Au2BeGaPb (space group P4/nmm) was studied in PBEsol, where its electron-phonon-coupling-weighted log-average phonon energy equals 3.9 meV, its defect-free London length λL equals 45 nm, its ξ0 (clean limit) equals 95 nm, its spread of SC gap Δ(k) over the FS equals 16 % and its product λ⟨ω²⟩ of EPC constant and mean square phonon frequency equals 174 meV². WO3 (space group Cmcm) was studied in r2SCAN, where its D_calc equals 7.43 g/cm^3, its formation energy with respect to competing phases equals 82 meV atom⁻¹ and its E_coh equals 6.33 eV atom⁻¹. When WO3 (P21/c) is measured, the density is 7.16 g/cm³ and the cohesive energy is 2439.8 kJ/mol (standard enthalpy of atomisation at 298 K).